With r2SCAN, we obtain for a (20-1)-oriented surface of CdHgSSe (Cc) a surface energy of 0.31 J m-2.
Calculations on NTaTi (P3m1) with r2SCAN yield an elastic shear modulus of 134 GPa and a Young's modulus of elasticity of 341 GPa.
Calculations on Ge3LaNi (I4mm) with r2SCAN yield a net magnetic moment μ of 0.00 μ_B/atom.
With r²SCAN+rVV10, we obtain for MgZn3Te4 (I-42m) a bulk modulus of 48 GPa.